Simulation summary

r2SCAN run on CaNiO2 [P4/mmm], at 4 GPa (remark: doubtful) finished: average Fermi velocity = 2.335 10⁵ m/s, spin polarization near the Fermi level = -57.89 %, largest atomic spin magnetic moment = 0.411 Bohr magnetons